Computed values

DFT-r2SCAN predicts that hexagonal Y3CoNi2Al3 (11-21) in P-62m (nonmagnetic calculation) has a surface formation energy of 1.40 J/m2.
DFT-r2SCAN gives orthorhombic Ta3CoB5 (106) in Amm2 a surface formation energy of 2.51 J/m2.
DFT-r2SCAN predicts that tetragonal Er2MgIr3 (103) in P4/mmm has a surface formation energy of 1.81 J/m2.
DFT-r2SCAN gives tetragonal Cd3Zn13O2S14 (100) in P-4m2 a surface formation energy of 0.57 J/m2.
DFT-r2SCAN predicts that the (102) surface of Pt4InSn in Amm2 has a surface formation energy of 1.06 J/m2.
DFT-r2SCAN predicts that monoclinic TaNb6W3 (100) in P2_1/m has a surface formation energy of 2.87 J/m2.
DFT-r2SCAN gives trigonal RbBeNbO4 (10-10) in P31c a surface formation energy of 1.20 J/m2.
DFT-r2SCAN predicts that monoclinic ordered In0.8Ga0.2N (20-1) in P2_1 has a surface formation energy of 1.50 J/m2.